Simulation summary

A surface Ni atom (bonded to H and 9 Ni; level with the adsorbate-free surface's top heavy atom; one of 2 alike) beside the adsorbed product of the step N2H4 → NHNH2* + H* (N2H4 dissociates at a bond to H) on Ni(111) (clean surface) (adsorption density 1.20 nm⁻²) was studied in r²SCAN ΔSCF on r²SCAN+rVV10 geometries (remark: its calibration, in a metal, may not carry over; the product may have lower forms; about the mean of a spin-split line), where its core-level Ni 2p3/2 binding energy (from the Fermi level, calibrated to one measured line) equals 851.95 eV. Within r²SCAN ΔSCF on r²SCAN+rVV10 geometries, a surface Ni atom (bonded to 4 Si, and to C and Zn of the adsorbate; 0.3 Å above the adsorbate-free surface's top heavy atom) beside intact adsorbed ZnEt2 on pristine NiSi(010) in the Pnma setting with b as the smallest lattice parameter (adsorption density 0.44 nm⁻²) (remark: its lab check passed, but had no case like this; the thin slab distorts; the surface is metastable, as it has a lower form; its calibration, in a metal, may not carry over; at best metastable, as a reacted form is lower) is found to have a core-level Ni 2p3/2 binding energy (from the Fermi level, calibrated to one measured line) of 853.08 eV.